Simulation summary

Formula & Case & Functional & Remark & Fermi contact coupling of 33S at the atom carrying the most spin, charge state +3 [MHz] \\
\hline
N3≡Si• + SH near the polar-face Si$_{3}$N$_{4}$/GaN interface & 1.0 Å from the N-face GaN (000$\bar{1}$) interface (interface 2) into the amorphous Si$_{3}$N$_{4}$ & hybrid DFT (HSE06) & one site in one model; the passivant also bonds to other atoms; the passivant doesn't stay bonded at the defect; the defect moves or rebonds away from this site; this method missed its lab check & 45.7 \\